First-principles data

* Cs3PbPd4Sn in Cm, No. 8: r2SCAN+rVV10 calculated band gap 0.00 eV
* La2O7Si2 in C2/m, No. 12: G0W0 with spin-orbit coupling calculated band gap 7.44 eV